Computed values

Compound  Space group  Case  Method  Remark  Surface formation energy [J m⁻²]
α-GeTe (11$\bar{2}$0)  -  10.4 Å film  PBEsol  -  0.40
CuPt-ordered Ga$_{0.5}$Al$_{0.5}$As (11$\bar{2}$0)  -  4.0 Å film  PET-OMat-S (machine-learned potential)  -  0.51
ilmenite-type ZnSnO$_{3}$ (0001)  -  19.1 Å film  SevenNet-0 (machine-learned potential)  -  0.32
fluorite-type BaCl$_{2}$ (111)  -  12.8 Å film  r2SCAN  -  0.22
rhombohedral ordered AlP$_{0.25}$As$_{0.5}$Sb$_{0.25}$ (11$\bar{2}$0)  R3m  10.2 Å film  PBE  -  0.61
orthorhombic ordered W$_{0.5}$Mo$_{0.5}$N (100)  Imm2  8.6 Å film  MACE-MPA-0 (machine-learned potential)  -  2.15
monoclinic ordered W$_{0.5}$Mo$_{0.5}$Si$_{2}$ (100)  C2/m  7.9 Å film  SevenNet-0 (machine-learned potential)  -  1.23
sphalerite-type CdTe (110)  -  6.9 Å film  bond-order (force field)  -  0.57
rutile GeO$_{2}$ (001)  P4$_{2}$/mnm  7.3 Å film  SCAN  doubtful: it includes the strain energy of another functional's geometry  2.59
Heusler NbRu$_{2}$Al (110)  -  6.5 Å film  PET-OMAD-S (machine-learned potential)  -  2.69
zinc-blende ZnS (110)  F$\bar{4}$3m  3.8 Å film  PBEsol+D3  doubtful: it includes the strain energy of another functional's geometry  0.64
anti-CdI2-type Ti$_{2}$O (10$\bar{1}$0)  -  7.7 Å film  LDA  -  3.08